First-principles data

At the r2SCAN+rVV10 with HSE06 band edges level, Ruddlesden-Popper Ca3Ti2O7(100)/tetragonal TmOI(001) (remark: 4f levels left out) shows a VBO (film relative to the substrate) of 1.25 eV and a CBO (film relative to the substrate) of 1.27 eV.